Calculated properties

## BePbSTe in I-4m2, no. 119
DFT-HSE06 results
calculated lowest direct band-gap energy E_dir: 1.424 eV
mh* (harmonic average over directions): 0.427 m₀